Simulation summary

We ran r²SCAN+rVV10 on tetrakis(dimethylamido)molybdenum adsorbed on a full inhibitor layer of bis(dimethylamino)dimethylsilane (bound by SiMe2(NMe2)2 → SiC4H12N* + C2H6N*; 1.3 per nm²), less one molecule per cell, on W(110) (clean surface) (surface cell area 1.48 nm²) (remark: the inhibitors move aside, over an unknown barrier) and found that its shortest nitrogen–tungsten distance, from the molecule to the surface is 2.17 Å, its shortest molybdenum–tungsten distance, from the molecule to the surface is 2.70 Å, its precursor Mo height relative to the top of the undisturbed layer (highest heavy atom) is -1.3 Å and its Bader net charge of the adsorbate is -0.97 e.